{"compound": "normal spinel MgAl₂O₄", "system": "Ru atom occupying a Mg lattice site (RuMg)", "method": "HSE", "nearest-neighbor Ru-O distance (charge state +3) [Å]": 1.81, "ruthenium displacement from the lattice site in the +3 charge state [Å]": 0.01, "nearest-neighbor Ru-O distance (charge state +2) [Å]": 1.87, "ruthenium displacement from the lattice site in the +2 charge state [Å]": 0.01, "nearest-neighbor Ru-O distance (charge state +1) [Å]": 2.00, "ruthenium displacement from the lattice site in the +1 charge state [Å]": 0.00}